First-principles data

Task: estimate the r2SCAN on r2SCAN+rVV10 geometries result for a C atom (in C3H9O4Si; bonded to 3 H and C) of the adsorbed product of the step O-SiHMe(OEt)* + O3 → O-SiH(OEt)(OOOMe)* (earlier: SiHMe(OEt)2 binds at O-H and loses OEt as EtOH) on α-cristobalite SiO2(101) with 4.9 single silanols per nm² (coverage 0.61 per nm²) (remark: the product may have lower forms).
Answer: Bader charge of C (ground state) -0.04 e, Bader charge of C (with the core hole, counting its charge) -1.12 e and adsorbate's gain of Bader electrons with the core hole (which overstates the charge transfer) 0.06

Q: What does r2SCAN on r2SCAN+rVV10 geometries give for a C atom (bonded to H and 2 C, and to Mg of the surface) of intact adsorbed hexafluoroacetylacetone (enol) on bare MgO(100) (coverage 0.71 per nm²) (remark: at best metastable, as a reacted form is lower; a bond of the surface opens)?
A: The Bader charge of C (ground state) is -0.10 e, the Bader charge of C (with the core hole, counting its charge) is -1.27 e and the adsorbate's gain of Bader electrons with the core hole (which overstates the charge transfer) is 0.18.

Task: estimate the r2SCAN on r2SCAN+rVV10 geometries result for a C atom (bonded to 3 H and C; one of 12 alike) of intact adsorbed Hf(OtBu)4 on amorphous Al2O3 with 7.2 OH per nm² (coverage 0.45 per nm²) (remark: one small patch, and a learned potential made the glass; the surface is metastable, as it has a lower form; partly dissociated, with a bond stretched by over 18%; a bond of the surface opens).
Answer: Bader charge of C (ground state) 0.02 e, Bader charge of C (with the core hole, counting its charge) -1.10 e, adsorbate's gain of Bader electrons with the core hole (which overstates the charge transfer) 0.06 and range of the initial-state C 1s shifts over the like atoms (highest less lowest) 0.89 eV

Task: estimate the r2SCAN result for a Fe interstitial in 4H-SiC (4H polytype, charge +2, atom: C with 4 Si at 1.92 to 1.95 Å and 1 Fe at 2.18 Å, 2.2 Å from the defect).
Answer: Bader charge of C (ground state) -2.54 e and change in the Bader charge of C (from the perfect crystal) 0.19 e

Q: What does r2SCAN on r2SCAN+rVV10 geometries give for a C atom (in C3H5O2; bonded to 3 H and C) of reacted EtCOOH (split into C3H5O2 (on Zr) and H (on O)) on clean monoclinic ZrO2(-111) surface (coverage 0.75 per nm²) (remark: other products may be lower)?
A: The Bader charge of C (ground state) is 0.04 e, the Bader charge of C (with the core hole, counting its charge) is -1.10 e and the adsorbate's gain of Bader electrons with the core hole (which overstates the charge transfer) is 0.11.

Task: estimate the r2SCAN on r2SCAN+rVV10 geometries result for a C atom (bonded to 3 H and C; one of 8 alike) of intact adsorbed Hf(NEt2)4 on Mo(110) (clean surface) (coverage 0.65 per nm²).
Answer: Bader charge of C (ground state) -0.04 e, Bader charge of C (with the core hole, counting its charge) -1.14 e, adsorbate's gain of Bader electrons with the core hole (which overstates the charge transfer) 0.56 and range of the initial-state C 1s shifts over the like atoms (highest less lowest) 0.40 eV

Task: estimate the r2SCAN on r2SCAN+rVV10 geometries result for a C atom (bonded to H and 2 C, and to Ir of the surface; one of 3 alike) of intact adsorbed CpH on Ir(111), with a quarter layer of O in fcc hollows (2×2) (coverage 0.98 per nm²) (remark: a bond of the surface opens).
Answer: Bader charge of C (ground state) -0.12 e, Bader charge of C (with the core hole, counting its charge) -1.13 e, adsorbate's gain of Bader electrons with the core hole (which overstates the charge transfer) 0.82 and range of the initial-state C 1s shifts over the like atoms (highest less lowest) 0.50 eV

Q: What does r2SCAN on r2SCAN+rVV10 geometries give for a C atom (bonded to 3 H and Si; one of 6 alike) of intact adsorbed SiMe3(NHSiMe3) on clean Ge(100)-p(2×2) surface with asymmetric dimers (coverage 0.78 per nm²)?
A: The Bader charge of C (ground state) is -0.71 e, the Bader charge of C (with the core hole, counting its charge) is -1.43 e, the adsorbate's gain of Bader electrons with the core hole (which overstates the charge transfer) is 0.15 and the range of the initial-state C 1s shifts over the like atoms (highest less lowest) is 0.38 eV.

Q: What does r2SCAN on r2SCAN+rVV10 geometries give for a C atom (in C8H13Pt; bonded to H and 2 C; C-C 1.37 to 1.42 Å) of reacted Pt(MeCp)Me3 (split into C8H13Pt (on Ge and Si) and CH3 (on Si)) on pristine Si0.5Ge0.5(100) with buckled dimers in a p(2×2) arrangement (coverage 0.82 per nm²) (remark: one random arrangement of the alloy; other products may be lower)?
A: The Bader charge of C (ground state) is -0.06 e.

Q: What does r2SCAN on r2SCAN+rVV10 geometries give for a C atom (in a molecule with no bond to the surface; bonded to H and 2 N) of intact adsorbed imidazole on OH/H-terminated Si(100)-(2×1) (one of each per dimer, all OH on the same side of the dimer row) (coverage 0.85 per nm²) (remark: the surface is metastable, as it has a lower form)?
A: The Bader charge of C (ground state) is 1.07 e, the Bader charge of C (with the core hole, counting its charge) is -0.19 e and the adsorbate's gain of Bader electrons with the core hole (which overstates the charge transfer) is 0.10.

Task: estimate the r2SCAN on r2SCAN+rVV10 geometries result for a C atom (in C5H5; bonded to H and 2 C, and to Ti of the surface; one of 2 alike) of reacted NiCp2 (split into C5H5Ni (on N) and C5H5 (on Ti)) on clean TiN(100) surface (coverage 0.86 per nm²) (remark: other products may be lower).
Answer: Bader charge of C (ground state) -0.22 e, Bader charge of C (with the core hole, counting its charge) -1.29 e and adsorbate's gain of Bader electrons with the core hole (which overstates the charge transfer) 0.52

Q: What does r2SCAN on r2SCAN+rVV10 geometries give for a C atom (bonded to 3 H and N; one of 8 alike) of intact adsorbed Hf(NMe2)4 on AlN(10-10) with 1 ML of OH on Al and 1 ML of H on N (1 ML = one per top-layer atom of that element) (coverage 1.08 per nm²) (remark: the surface is metastable, as it has a lower form; at best metastable, as a reacted form is lower)?
A: The Bader charge of C (ground state) is 0.36 e, the Bader charge of C (with the core hole, counting its charge) is -0.74 e, the adsorbate's gain of Bader electrons with the core hole (which overstates the charge transfer) is 0.08 and the range of the initial-state C 1s shifts over the like atoms (highest less lowest) is 0.67 eV.

Task: estimate the r2SCAN on r2SCAN+rVV10 geometries result for a C atom (bonded to 3 H and C) of intact adsorbed BuSH on bare W(110) (coverage 0.88 per nm²) (remark: at best metastable, as a reacted form is lower; the hole is probably overscreened in this small cell).
Answer: Bader charge of C (with the core hole, counting its charge) -1.11 e and adsorbate's gain of Bader electrons with the core hole (which overstates the charge transfer) 0.37

Q: What does r2SCAN on r2SCAN+rVV10 geometries give for a C atom (in CO; bonded to O, and to 3 Cu of the surface; one of 2 alike) of the adsorbed product of the step W(CO)5* → W(CO)4* + CO* (earlier: W(CO)6 dissociates at its bond to CO) on Cu(111) (clean surface) (coverage 1.14 per nm²) (remark: the product may have lower forms)?
A: The Bader charge of C (ground state) is 0.74 e, the Bader charge of C (with the core hole, counting its charge) is 0.04 e and the adsorbate's gain of Bader electrons with the core hole (which overstates the charge transfer) is 1.16.

Task: estimate the r2SCAN on r2SCAN+rVV10 geometries result for a C atom (in CH3Al; bonded to 3 H and Al) of the adsorbed product of the step AlMe2* → AlMe* + Me* (earlier: AlMe3 monomer dissociates at its bond to Me) on bare anatase-phase TiO2 (101) substrate (coverage 0.86 per nm²) (remark: the product may have lower forms).
Answer: Bader charge of C (ground state) -0.74 e, Bader charge of C (with the core hole, counting its charge) -1.37 e and adsorbate's gain of Bader electrons with the core hole (which overstates the charge transfer) 0.16

Q: What does r2SCAN on r2SCAN+rVV10 geometries give for a C atom (bonded to 3 C) of intact adsorbed Ru(EtCp)2 on bare β-Si3N4(0001) (coverage 0.67 per nm²) (remark: the surface is metastable, as it has a lower form; partly dissociated, with a bond stretched by over 18%; less sure, as electrons probably drifted into a level that the hole pulls down)?
A: The Bader charge of C (with the core hole, counting its charge) is -1.16 e and the adsorbate's gain of Bader electrons with the core hole (which overstates the charge transfer) is 0.40.

Task: estimate the r2SCAN on r2SCAN+rVV10 geometries result for a C atom (bonded to 3 F, and to Si of the surface) of intact adsorbed CF3 on bare NiSi(010), in the setting Pnma, whose b is the shortest axis (coverage 0.89 per nm²) (remark: the thin slab distorts; the surface is metastable, as it has a lower form; at best metastable, as a reacted form is lower).
Answer: Bader charge of C (ground state) 1.26 e, Bader charge of C (with the core hole, counting its charge) 0.68 e and adsorbate's gain of Bader electrons with the core hole (which overstates the charge transfer) 0.40

Task: estimate the r2SCAN on r2SCAN+rVV10 geometries result for a C atom (bonded to 3 F and C; one of 2 alike) of intact adsorbed hexafluoroacetylacetone (enol) on (0001)-oriented wurtzite-phase ZnO, surface-hydroxylated to 5.6 bridging OH groups/nm² (coverage 0.92 per nm²) (remark: the slab has an unscreened polarization field; a bond of the surface opens).
Answer: Bader charge of C (ground state) 1.81 e, Bader charge of C (with the core hole, counting its charge) 0.91 e, adsorbate's gain of Bader electrons with the core hole (which overstates the charge transfer) 0.21 and range of the initial-state C 1s shifts over the like atoms (highest less lowest) 0.34 eV

Q: What does r2SCAN on r2SCAN+rVV10 geometries give for a C atom (bonded to 2 H and C, and to Al of the surface; one of 2 alike) of intact adsorbed C2H4 on Al(111) (clean surface) (coverage 0.91 per nm²)?
A: The Bader charge of C (ground state) is -0.65 e, the Bader charge of C (with the core hole, counting its charge) is -1.31 e and the adsorbate's gain of Bader electrons with the core hole (which overstates the charge transfer) is 0.53.

Q: What does r2SCAN on r2SCAN+rVV10 geometries give for a C atom (bonded to 3 H and C) of intact adsorbed Si(nPr)(OMe)3 on Ru(0001)-p(2×2)-O (θ = 1/4, hcp sites) (coverage 0.57 per nm²)?
A: The Bader charge of C (ground state) is -0.02 e, the Bader charge of C (with the core hole, counting its charge) is -1.11 e and the adsorbate's gain of Bader electrons with the core hole (which overstates the charge transfer) is 0.20.

Task: estimate the r2SCAN on r2SCAN+rVV10 geometries result for a C atom (in C4H13N2OZr; bonded to 3 H and N; one of 4 alike) of the adsorbed product of the step O-Zr(NMe2)3* + H2O → O-Zr(NMe2)2(OH)* + HNMe2 (earlier: Zr(NMe2)4 binds at O-H and loses NMe2 as HNMe2) on amorphous InGaZnO4 with 6.9 OH per nm² (coverage 0.86 per nm²) (remark: one small patch, and a learned potential made the glass; the surface is metastable, as it has a lower form; the product may have lower forms).
Answer: Bader charge of C (ground state) 0.43 e, Bader charge of C (with the core hole, counting its charge) -0.76 e, adsorbate's gain of Bader electrons with the core hole (which overstates the charge transfer) 0.16 and range of the initial-state C 1s shifts over the like atoms (highest less lowest) 0.56 eV

Q: What does r2SCAN on r2SCAN+rVV10 geometries give for a C atom (in C5HF6O2, which has no bond to the surface; bonded to 3 F and C; one of 2 alike) of reacted hexafluoroacetylacetone (enol) (split into C5HF6O2 (with no bond to the surface) and H (on N)) on NH2-terminated GaN(0001) with NH3 replacing NH2 on one in four of the top Ga atoms (coverage 0.95 per nm²) (remark: the slab has an unscreened polarization field; other products may be lower)?
A: The Bader charge of C (ground state) is 1.81 e, the Bader charge of C (with the core hole, counting its charge) is 0.88 e, the adsorbate's gain of Bader electrons with the core hole (which overstates the charge transfer) is 0.08 and the range of the initial-state C 1s shifts over the like atoms (highest less lowest) is 0.14 eV.

Task: estimate the r2SCAN on r2SCAN+rVV10 geometries result for a C atom (in CH3Al; bonded to 3 H and Al) of reacted AlHMe2 (split into CH3Al (on F) and CH4 (with no bond to the surface)) on fluorinated monoclinic HfO2(-111), with 18.3 F per nm² (coverage 0.76 per nm²) (remark: the surface is metastable, as it has a lower form; other products may be lower).
Answer: Bader charge of C (ground state) -0.79 e, Bader charge of C (with the core hole, counting its charge) -1.40 e and adsorbate's gain of Bader electrons with the core hole (which overstates the charge transfer) 0.10